NbNi3 [Pmmn], at 600 K by r2SCAN -> cubic forces at classical thermal displacements percent of harmonic 20, four phonon percent of heat carrying phonons scattering 18, tunnelling percent of conductivity 5
YRhTeO6 [P-31c], calculated at 600 K by r2SCAN -> cubic forces at classical thermal displacements percent of harmonic 18, four phonon percent of heat carrying phonons scattering 6, tunnelling percent of conductivity 6
Zr2Pd2GaSb [I-42d] by r2SCAN -> mean electronic permittivity 18.92
lanthanum orthotellurate [P212121], calculated at 300 K by r2SCAN -> cubic forces at classical thermal displacements percent of harmonic 14, four phonon percent of heat carrying phonons scattering 4, tunnelling percent of conductivity 10